trigonal CsNaSeF6 (space group P312) | r2SCAN shifted to the HSE06 gap | threshold energy for direct absorption of 1 per micrometer: 5.86 eV | calculated offset of the absorption onset above the band gap: 0.06 eV | threshold energy for direct absorption of 10 per micrometer: 5.97 eV | direct absorption coefficient at 589 nm: 0.00 per μm | ideal PCE at 0.5 μm absorber thickness (direct transitions only): 0.0 %
EuGe2VO7 (space group C2) | r2SCAN+U | average volume of europium atoms by Bader partitioning: 16.0 Å^3 | average volume of germanium atoms by Bader partitioning: 7.7 Å^3 | average volume of vanadium atoms by Bader partitioning: 7.9 Å^3 | average volume of oxygen atoms by Bader partitioning: 14.2 Å^3
hexagonal NbPtGa (space group P-6m2) | r²SCAN | unscreened free-electron (Drude) plasma energy: 3.10 eV | lowest-energy plasmon: 14.07 eV | solar-weighted absorptance of an optically thick sample: 42 % | visible light transmission (VLT) through a 10 nm film: 17 % | energy width ΔE of the hyperbolic window: 0.00 eV | interband ε_2 averaged over 800–2500 nm: 44
Au3Ga2Al (space group Pmmn) | r²SCAN | interband imaginary permittivity ε″ at 3 eV: 15 | interband imaginary permittivity ε″ at 5 eV: 4.2